First-principles data

| Formula | Method | Remark | Thermochemical onset at 0 K [eV] |
|---|---|---|---|
| gas-phase ion-pair dissociation e⁻ + SnFI3 → SnI3⁺ + F⁻ + e⁻ | CCSD(T)//ωB97X-D3(BJ) | not checked against measurements | 8.83 |
| gas-phase ion-pair formation e⁻ + Nb(NtBu)Cl2 → NbCl2⁻ + NtBu⁺ (rearranged) + e⁻ | ωB97M-V//ωB97X-D3(BJ) | not checked against measurements; a ground state's spin is unsure | 9.80 |
| gas-phase ion-pair formation e⁻ + AlMeCl2 → AlCl2⁻ + CH3⁺ + e⁻ | B2GP-PLYP-D3(BJ)//ωB97X-D3(BJ) | not checked against measurements | 11.02 |
| MgH⁺ + NH2⁻ channel in the electron-impact ion-pair dissociation of gas-phase MgH(NH2) | CCSD(T)//ωB97X-D3(BJ) | not checked against measurements | 9.86 |
| the gas-phase dissociative ionization e⁻ + CrBr → Cr + Br⁺ + 2 e⁻ | ωB97M-V//ωB97X-D3(BJ) | not checked against measurements; includes a large, rough spin-orbit shift | 14.98 |
| gas-phase dissociative electron attachment e⁻ + MgHEt → MgH + C2H5⁻ | PBE0-D3(BJ)//ωB97X-D3(BJ) | not checked against measurements | 2.61 |
| dissociative electron attachment to gas-phase V(SH)4 producing V(SH)3⁻ and SH | ωB97M-V//ωB97X-D3(BJ) | not checked against measurements; unsure, as CCSD(T) disagrees | -0.24 |
| the gas-phase dissociative electron attachment e⁻ + TaCl3I → TaCl3 + I⁻ | PBE0-D3(BJ)//ωB97X-D3(BJ) | not checked against measurements; a ground state's spin is unsure | 0.06 |